Computed values

According to GGA-PBEsol, an As(Sn) center in L12 lanthanum tristannide (substitution level 1/24) has a lattice parameter a of 4.723 Å, a doped-site bond distance d_avg, averaged over the 12 nearest neighbours of 3.304 Å and a relative change in volume per atom of -0.870 %.
At the GGA-PBEsol level, Li₃Ag₃Sn₂ [No. 47] shows a lattice parameter a of 4.139 Å, a cell parameter along the b axis of 4.239 Å and a c of 7.965 Å.
At the GGA-PBEsol level, KMnO₂ [No. 62] shows a lattice parameter a of 12.65 Å, a cell parameter along the b axis of 2.854 Å and a c of 6.213 Å.
According to PBE+D3(BJ), a Cl(Se) center in ZrHfS₃Se [No. 156] (substitution level 1/4) has a lattice parameter a of 3.624 Å, a c of 11.81 Å, a doped-site bond distance d_avg, averaged over the 3 nearest neighbours of 2.659 Å and a relative change in volume per atom of -1.034 %.
At the GGA-PBE level, a Cl(S) center (site 1 of 4) in 8H-zinc(II) sulfide [No. 186] (substitution level 1/24) shows a lattice parameter a of 3.870 Å, a c of 25.34 Å, a doped-site bond distance d_avg, averaged over the 4 nearest neighbours of 2.589 Å and a relative change in volume per atom of 1.779 %.
At the GGA-PBEsol level, Ge7Si [Pmn21] shows a lattice parameter a of 3.981 Å, a cell parameter along the b axis of 13.09 Å and a c of 6.871 Å.
At the GGA-PBE level, a Sn(Al) center in chalcopyrite silver aluminum diselenide (substitution level 1/8) shows a lattice parameter a of 6.053 Å, a c of 11.32 Å, a doped-site bond distance d_avg, averaged over the 4 nearest neighbours of 2.723 Å and a relative change in volume per atom of 2.622 %.
According to DFT-LDA, Al substituting for Mg (site 3 of 3) in CdMg5Te6 [C2] (1 in 15) has a lattice parameter a of 7.195 Å, a cell parameter along the b axis of 4.211 Å, a c of 20.43 Å, a doped-site bond distance d_avg, averaged over the 6 nearest neighbours of 2.863 Å and a relative change in volume per atom of -0.327 %.
According to GGA-PBEsol, ScNbInC [P-6m2] has a lattice parameter a of 3.204 Å and a c of 14.73 Å.
At the GGA-PBEsol level, ZrS₂ (zirconium disulphide) [No. 14] shows a lattice parameter a of 6.042 Å, a cell parameter along the b axis of 6.341 Å, a c of 6.300 Å, a crystal density of 4.332 g/cm³, an average nearest-neighbour interatomic distance of 2.519 Å and a conventional unit cell angle β of 99.30 deg. As measured, ZrS2 (P-3m1) has a density of 3.82 g/cm³ (pycnometry).
According to r2SCAN meta-GGA, Pb6S5Se [P2/m] has a lattice parameter a of 7.357 Å, a cell parameter along the b axis of 4.248 Å and a c of 10.41 Å.
At the GGA-PBEsol level, BaPbS₂ [No. 166] shows a lattice parameter a of 4.342 Å, a c of 21.16 Å, a crystal density of 5.892 g/cm³, an average nearest-neighbour interatomic distance of 3.040 Å and a shortest interatomic distance of 3.015 Å.
According to GGA-PBE, TiSi₂TaC₄ [No. 156] has a lattice parameter a of 3.210 Å and a c of 10.92 Å.
At the GGA-PBEsol level, Ag substituting for Cd in Cd4SeS3 [P-43m] (1 in 16) shows a lattice parameter a of 5.866 Å, a doped-site bond distance d_avg, averaged over the 4 nearest neighbours of 2.504 Å and a relative change in volume per atom of -0.732 %.
At the GGA-PBE level, Hf₃TiN₄ [No. 221] shows a lattice parameter a of 4.479 Å, a crystal density of 11.81 g/cm³, an average nearest-neighbour interatomic distance of 2.240 Å and an average distance from Ti to its 6 nearest neighbors of 2.240 Å.
According to r2SCAN meta-GGA, a C(O) center in Hf₆O [No. 163] (doped with 25% carbon) has a lattice parameter a of 5.559 Å, a c of 10.24 Å, a doped-site bond distance d_avg, averaged over the 6 nearest neighbours of 2.263 Å and a relative change in volume per atom of 0.818 %.